Simulation summary

- ordered Hf0.5Zr0.5O2 in Pc, monoclinic, V_O center, polar orthorhombic phase, Hf and Zr in alternate (001) planes, charge +1, spin 1/2, on the O site with 1 Hf and 2 Zr at a mean 2.11 Å, about C1 symmetry, nucleus: O with 2 Zr at 2.11 to 2.36 Å and 2 Hf at 2.18 to 2.19 Å, 4.5 Å from the atom with the most spin: r²SCAN on HSE06 geometries quadrupole coupling eQVzz/h of ¹⁷O -0.95 MHz, net spin on the atom (in its Voronoi cell) 0.060 electrons
- alpha-aluminum oxide, Al_i center, charge 0, spin 1/2, about C3 symmetry, nucleus: O with 4 Al at 1.81 to 2.02 Å, 1.81 Å from the atom with the most spin, mean of 3 alike: PBEsol on HSE06 geometries (remark: the state is in doubt; the sign means little, as η is near 1) quadrupole coupling eQVzz/h of ¹⁷O -1.54 MHz
- InGaZnO4 (IGZO) in P2/m, monoclinic, V_Ga center, Ga and Zn ordered in rows, charge 0, spin 1/2, about C1 symmetry, nucleus: O with 1 O at 1.32 Å and 2 Zn at 2.11 to 2.15 Å, 1.32 Å from the atom with the most spin: r²SCAN on HSE06 geometries (remark: the state is in doubt) quadrupole coupling eQVzz/h of ¹⁷O -13.9 MHz, net spin on the atom (in its Voronoi cell) 0.394 electrons
- baddeleyite-type hafnia, N_O center, charge +2, spin 1/2, on the O site with 3 Hf at a mean 2.08 Å, about C1 symmetry, nucleus: O with 1 N at 1.39 Å and 3 Hf at 2.26 to 2.28 Å, 1.39 Å from the atom with the most spin: r²SCAN on HSE06 geometries quadrupole coupling eQVzz/h of ¹⁷O -11.7 MHz, net spin on the atom (in its Voronoi cell) 0.116 electrons
- monoclinic ZrO2 in P21/c, C on O's site, charge +2, spin 1, on the O site with 3 Zr at a mean 2.09 Å, about C1 symmetry, nucleus: O with 4 Zr at 2.13 to 2.32 Å, 2.58 Å from the atom with the most spin: r²SCAN on HSE06 geometries (remark: this charge is never the stable one; the ground state is unsure) quadrupole coupling eQVzz/h of ¹⁷O -0.94 MHz, net spin on the atom (in its Voronoi cell) 0.041 electrons
- bixbyite indium(III) oxide, Si_In-O_i associate, charge 0, spin 1/2, on the In site with 6 O at a mean 2.19 Å, about C1 symmetry, nucleus: O with 4 In at 2.14 to 2.28 Å, 2.6 Å from the atom with the most spin: r²SCAN on HSE06 geometries (remark: this charge is never the stable one) quadrupole coupling eQVzz/h of ¹⁷O 1.91 MHz, net spin on the atom (in its Voronoi cell) 0.034 electrons
- low quartz (silicon dioxide), Al_Si-Cu_i associate, charge +1, spin 1/2, about C1 symmetry, nucleus: O with 1 Si at 1.64 Å, 1 Al at 1.81 Å and 1 Cu at 1.86 Å, 1.86 Å from the atom with the most spin: r²SCAN on HSE06 geometries quadrupole coupling eQVzz/h of ¹⁷O 4.80 MHz, net spin on the atom (in its Voronoi cell) 0.095 electrons
- rutile titania, Fe_Ti center, charge +1, spin 3/2, about C2v symmetry, nucleus: O with 3 Ti at 1.92 to 2.03 Å, 3.54 Å from the atom with the most spin, mean of 2 alike: HSE06 hybrid DFT (remark: this charge is never the stable one; the ground state is unsure; the sign means little, as η is near 1) quadrupole coupling eQVzz/h of ¹⁷O -1.62 MHz, field-gradient asymmetry η 0.96
- hafnon (hafnium orthosilicate), V_Si center, charge -1, spin 1/2, about C1 symmetry, nucleus: O with 1 O at 1.31 Å and 2 Hf at 2.17 to 2.30 Å, 1.31 Å from the atom with the most spin: r²SCAN on HSE06 geometries quadrupole coupling eQVzz/h of ¹⁷O -13.9 MHz, net spin on the atom (in its Voronoi cell) 0.266 electrons
- wurtzite zinc(II) oxide, Au_Zn center, charge 0, spin 1/2, about Cs symmetry, nucleus: O with 4 Zn at 1.97 to 2.00 Å, 5.31 Å from the atom with the most spin: r²SCAN on HSE06 geometries quadrupole coupling eQVzz/h of ¹⁷O -0.41 MHz, net spin on the atom (in its Voronoi cell) 0.011 electrons
- tetragonal SrTiO3 in I4/mcm, vacancy of Ti, charge -3, spin 1/2, about C1 symmetry, nucleus: O with 2 Ti at 1.88 to 2.05 Å and 2 Sr at 2.58 to 2.60 Å, 2.79 Å from the atom with the most spin: r²SCAN on HSE06 geometries (remark: this charge is never the stable one; some of the distortion may be the host's own) quadrupole coupling eQVzz/h of ¹⁷O -1.34 MHz, net spin on the atom (in its Voronoi cell) 0.018 electrons
- β-gallium(III) oxide, Na_Ga center, charge -1, spin 1/2, on the Ga site with 6 O at a mean 2.00 Å, about C1 symmetry, nucleus: O with 2 Ga at 1.77 to 1.78 Å and 1 Na at 2.11 Å, 3.18 Å from the atom with the most spin: PBEsol on HSE06 geometries (remark: the sign means little, as η is near 1) quadrupole coupling eQVzz/h of ¹⁷O -4.27 MHz
- MgO in Fm-3m, C on O's site, charge +2, spin 1, about C2v symmetry, nucleus: O with 6 Mg at 1.92 to 2.16 Å, 3.11 Å from the atom with the most spin, mean of 2 alike: r²SCAN on HSE06 geometries (remark: this charge is never the stable one) quadrupole coupling eQVzz/h of ¹⁷O -0.58 MHz, net spin on the atom (in its Voronoi cell) 0.022 electrons
- α-quartz germania, B_Ge center, charge 0, spin 1/2, about C1 symmetry, nucleus: O with 2 Ge at 1.74 to 1.75 Å, 2.89 Å from the atom with the most spin: r²SCAN on HSE06 geometries quadrupole coupling eQVzz/h of ¹⁷O -7.24 MHz, net spin on the atom (in its Voronoi cell) 0.017 electrons